Q: What does HSE06 hybrid DFT give for Rh on Zn's site in wurtzite ZnO [P63mc] (charge 0, spin 3/2, about C3v symmetry, nucleus: Zn with 4 O at 1.96 to 1.98 Å, 3.27 Å from the atom with the most spin, mean of 6 alike) (remark: the isotropic part lacks core polarization)?
A: The ⁶⁷Zn isotropic hyperfine interaction A_iso is -0.84 MHz and the ⁶⁷Zn anisotropic hyperfine constant b (A∥ = a + 2b) is -0.19 MHz.